First-principles data

LaAu2(SO4)4 in C2/m, No. 12 by r2SCAN => Vzz at the La nucleus 1.51 ×10²¹ V/m², quadrupole asymmetry parameter for lanthanum 0.77, absolute value of eQV_zz/h at the lanthanum nucleus 7.54 MHz, highest NQR transition frequency for La 1.51 MHz, Vzz at the S nucleus 2.91 ×10²¹ V/m², quadrupole asymmetry parameter for sulfur 0.43